[ensemble Monte Carlo (on r²SCAN's valleys corrected by HSE06)] tetragonal Cd1 Mg1 S2 (P-4m2, #115), bands: hse06, direction: fastest, kelvin: 300, field: 100, length: 50: maximum electron drift velocity = 1.88 10⁷ cm/s, field required for 90% of maximum electron velocity = 87 kV/cm, field strength at which the electron drift velocity vd peaks = 110 kV/cm, percentage fall in electron velocity from its maximum on doubling the field = 32 %, v_drift (electrons, F = 100 kV/cm) = 1.83 10⁷ cm/s, ensemble-averaged electron energy at a field strength of 100 kV/cm = 0.311 eV
[ensemble Monte Carlo (on r²SCAN's valleys corrected by HSE06)] rhombohedral Al3 Ga1 O6 (R-3, #148), bands: hse06, direction: fastest, kelvin: 300, field: 100, length: 50: maximum electron drift velocity = 2.33 10⁷ cm/s, field required for 90% of maximum electron velocity = 670 kV/cm, v_drift (electrons, F = 100 kV/cm) = 1.19 10⁷ cm/s, ensemble-averaged electron energy at a field strength of 100 kV/cm = 0.057 eV, electron v_avg from x = 0 to 50 nm under an applied field of 100 kV/cm = 1.12 10⁷ cm/s, electron mobility parallel to the electric field (Monte Carlo) = 290 cm²/(V s)
[ensemble Monte Carlo (on r²SCAN's valleys corrected by HSE06)] BeAu2O4 (P4/nmm), bands: hse06, direction: fastest, kelvin: 300, field: 100, length: 50: maximum electron drift velocity = 0.73 10⁷ cm/s, field required for 90% of maximum electron velocity = 83 kV/cm, percentage fall in electron velocity from its maximum on doubling the field = 6 %, v_drift (electrons, F = 100 kV/cm) = 0.69 10⁷ cm/s, ensemble-averaged electron energy at a field strength of 100 kV/cm = 0.080 eV, electron v_avg from x = 0 to 50 nm under an applied field of 100 kV/cm = 0.67 10⁷ cm/s